Task: estimate the scalar-relativistic r2SCAN result for the Ta + Re system (two neutral atoms in free space) (unrestricted formalism, lowest electronic state obtained).
Answer: expectation value of the total spin-squared operator S² at r = 1.6 Å 0.14, expectation value of the total spin-squared operator S² at r = 1.8 Å 0.00 and expectation value of the total spin-squared operator S² at r = 2 Å 1.01

Q: What does LDA give for Er-substituted Pbca Hf0.5Zr0.5O2 (antipolar orthorhombic), Er/(all cations) = 12.5%, compensating O vacancy site fraction = 3.12% (no applied stress, one SQS realization with cell contents Hf14Zr14Er4O62) (remark: not checked against measurements)?
A: The energy relative to the polar o-phase (Pca2_1) is -0.1 meV per formula unit.

In experiments on TaPd3 (I4/mmm), a = 3.88, c = 7.978 Å (D022).
Task: estimate the r²SCAN result for D022 TaPd3 [I4/mmm].
Answer: a-axis length 3.8958 angstrom and lattice constant c 8.0083 angstrom

Q: What does rev-vdW-DF2 give for CH3CCH* → CH2CCH* + H* on the Si-terminated CoSi2(111) surface (remark: this method missed its lab check)?
A: The E_TS − E_IS, with the adsorbed reactant as initial state is 1.46 eV and the TS energy vs. gas-phase reactant is -0.90 eV.

Task: estimate the a mean-field microkinetic model on RPBE//rev-vdW-DF2 (worse than guessing on published processes) result for thermal Mo ALD on Mo(110) (Mo(acac)3 + O3) (doses: 10 Pa for 2 s then 100 Pa for 10 s, with 5 s purges, acac: acetylacetonate) (remark: this model missed its lab check; the precursor already loosens a ligand as it lands; the model has no sink for the precursor's carbon, so any that stays limits growth; saturation is unsure, as dense layers rebuild the surface).
Answer: T_low of the atomic layer deposition window, scanned from 50 to 400 °C 375 °C

Task: estimate the r2SCAN+rVV10 result for the etch step (*O)Si(CH3)3 + H2O(g) → *OH + Si(CH3)3(OH)(g) (H2O breaking the last Si-O back bond) on α-cristobalite SiO2(101) surface with 4.9 single silanols/nm² (periodic slab with a lateral area of 1.63 nm²).
Answer: slab HOMO energy vs. vacuum after reaction, with any gas-phase product removed -8.33 eV, lowest unoccupied orbital energy ε_LUMO of the slab relative to E_vac (post-step, any volatile product removed) -1.62 eV and dipole moment change Δμ_z per cell (z pointing out of the surface, after minus before the step, any volatile product removed) -0.24 e Å

Task: estimate the r2SCAN+rVV10//rev-vdW-DF2 result for the dissociation of adsorbed BCl into adsorbed B and Cl on Ru(0001) (remark: not checked against measurements).
Answer: ΔE_r (each adsorbed species calculated separately) -0.54 eV

Task: estimate the rev-vdW-DF2 result for the SiCl3F* → SiCl3* + F* step on ruthenium/silicon-terminated CsCl-type RuSi(110) (remark: not checked against measurements).
Answer: ΔE_r (each adsorbed species calculated separately) -0.66 eV

Q: What does LAK on r2SCAN geometries give for a Ga atom (neighbours O at 1.84, 1.91, 2.07 and 2.15 Å; H at 1.68 Å; nearest metal Zn at 2.94 Å; 1.68 Å from the defect) at an O vacancy holding one H (charge -1; as H on metal; the missing O was bonded to 1 In, 1 Ga and 1 Zn; nearest metals Ga at 1.9 Å, Zn at 1.9 Å, In at 2.2 Å, In at 3.5 Å and Ga at 3.5 Å) in a-In–Ga–Zn–O with cation ratio In:Ga:Zn = 2:1:2 (remark: such values missed their lab check; a learned potential made the glass; it may ionize in a larger cell; metals trap two of the electrons, and in HSE06 such forms are almost never as stable as charge +1)?
A: The ⁷¹Ga quadrupole coupling C_Q (eQV_zz/h) is -17.8 MHz and the EFG asymmetry parameter η is 0.78.

Task: estimate the r2SCAN on HSE06 geometries result for Sn on Zr's site in monoclinic ZrO2 [P21/c] (charge +1, spin 1/2, about C1 symmetry).
Answer: net spin magnetization summed over all O sites 1.05 electrons, net spin magnetization summed over all Sn sites -0.01 electrons and net spin magnetization summed over all Zr sites -0.05 electrons

Q: What does RPBE//rev-vdW-DF2 give for CH3CHCHC adsorbed on Si-terminated ZrSi2(021) (axes c < a < b) (remark: the same calculation in rev-vdW-DF2 missed its lab check)?
A: The formation energy (reference species: CH4(g), H2(g)) is 4.72 eV.

Task: estimate the ωB97M-V//ωB97X-D3(BJ) result for gaseous ReI⁻ (anion of: rhenium monoiodide).
Answer: ground-state multiplicity 6

Q: What does HISS give for a silicon dangling bond back-bonded to three silicon atoms near the interface of Al2O3 with Si(001) (0.6 Å from the bottom Al2O3/Si(001) interface (interface 2), on the Si side) (remark: one site in one model; the same calculation in HSE06 failed its lab check)?
A: The effective correlation energy U_eff at charge state 0 is 0.98 eV.

Task: estimate the PBEsol result for Zn-doped polar orthorhombic HfO2 (Pca2₁) with Zn on 9.38% of cation sites and charge-compensating vacancies on 4.69% of O sites (at zero stress, single quasirandom Hf29Zn3O61 supercell without domain walls, tensor axes: 1 long axis, 3 along P (P = 0 in fluorite)) (remark: not checked against measurements).
Answer: C11 330 GPa, C22 353 GPa, C33 354 GPa, C23 123 GPa, C13 110 GPa and C12 135 GPa

Q: What does r2SCAN-D4//ωB97X-D3(BJ) give for the gas-phase dissociation CoH(chd) → Co(chd) + H (chd: 1,3-cyclohexadiene) (remark: not checked against measurements; a ground state's spin is unsure)?
A: The BDE at 0 K is 3.12 eV.

Q: What does RPBE give for the exchange of a solute Ga atom with a neighboring Ta vacancy in cubic Ta (elemental tantalum) [Im-3m] (jump vector (0.5, 0.5, 0.5) in fractional coordinates, jump length 2.86 Å) (remark: not checked against measurements)?
A: The migration energy E_m is 0.43 eV.